| compound | system | theory | remark | result |
|---|---|---|---|---|
| α-quartz silica | substitutional C impurity at the Si site, charge +1, C1 symmetry, local vibrational mode: the 2nd highest of 2 | r2SCAN | its lab check passed, but had no case like this | harmonic frequency ω 1499 cm⁻¹; vibrational frequency in the harmonic approximation with the defect's C labelled as ¹³C rather than ¹²C 1461 cm⁻¹ |
| Si(001)-(2×1) surface covered with adsorbed hydrogen | band of the bend of SiH bonded to B and two Si (mixed with the rock of BH2 bonded to two Si; the higher in wavenumber of 2 such; one mode per cell) at the reacting site after the step BH3(g) + H* → BH2* + H2(g) (at a surface Si atom), A$_{cell}$ = 2.4 nm² | PBEsol | the product may have lower forms | harmonic frequency ω 592 cm⁻¹ |
| zircon-type hafnium silicate | pair made of a substitutional B impurity at the Si site and a substitutional F impurity at the O site, charge 0, Cs symmetry, local vibrational mode: the highest of 3 | RPBE at r2SCAN's lattice | its lab check passed, but had no case like this | harmonic frequency ω 1208 cm⁻¹ |
| hydroxylated m-HfO$_{2}$($\bar{1}$11) with 2.3 terminal and 2.3 bridging OH groups per nm² | band of the Hf-O stretch of OH bonded to Hf (one mode per cell) at the reacting site before the step O-H* + Hf(OMe)4 → O-Hf(OMe)3* + MeOH, A$_{cell}$ = 1.3 nm² | r2SCAN+rVV10 | such values missed their lab check in r2SCAN+rVV10; less sure, as it couples to atoms that were held | harmonic frequency ω 540 cm⁻¹ |
| beta-silicon nitride | pair made of an interstitial O atom and an interstitial O atom, charge -2, C1 symmetry, local vibrational mode: the only one found about its light atoms, an asymmetric N-N-Si stretch | HSE06 at r2SCAN's lattice | the defect has a further local mode, which wasn't calculated; may lie within the host's longitudinal optical band | harmonic frequency ω 1212 cm⁻¹ |
| fluorinated wurtzite ZnO(10-10), with 11.9 F per nm² | band of the antisymmetric Zn-F stretch of F bonded to two Zn (mixed with the antisymmetric Zn-O stretch of O bonded to four Zn; the lower in wavenumber of 2 such; 4 modes per cell), A$_{cell}$ = 1.3 nm² | PBEsol | such values missed their lab check in r2SCAN+rVV10; less sure, as it couples to atoms that were held | harmonic vibrational frequency (intensity-weighted average) 331 cm⁻¹ |
| clean Ru(0001) | band of the bend of CH bonded to two C and Ru (mixed with the bend of NH bonded to C and Ru; C-C stretch of CH bonded to two C and Ru; the 7th highest in wavenumber of 7 such; 5 modes per cell) at the reacting site after the step aniline → NHPh* + H* (aniline dissociates at a bond to H), A$_{cell}$ = 1.0 nm² | r2SCAN+rVV10 | such values missed their lab check in r2SCAN+rVV10; the product may have lower forms | harmonic vibrational frequency (intensity-weighted average) 789 cm⁻¹; harmonic frequency with H replaced by D 639 cm⁻¹ |
| monoclinic zirconia | pair made of a substitutional Cl impurity at the O site and an interstitial H atom, charge 0, at a 3-fold site of O, C1 symmetry, local vibrational mode: the highest of 3 | HSE06 at r2SCAN's lattice | - | harmonic frequency calculated in the 72-atom host supercell with one k-point 1510 cm⁻¹ |